Calculated properties

We ran HSE06@PBE on a sheet of HfSn2SSe5 (+1% uniaxial strain along a shortest lattice vector) and found that its calculated band gap is 1.08 eV.

When ordered HfGe0.5Si0.5O4 (P3m1, no. 156) is calculated with LDA, the calculated band gap is 3.70 eV.